DFT results

compound	symmetry	method	remark	formation energy referenced to the P4/nmm phases of NbSiSe and NbGeSe [meV/atom]
Ge3 Nb4 Se4 Si1	I-42m	rVV10	doubtful: the cell and its end members may not have kept one structure	-1.350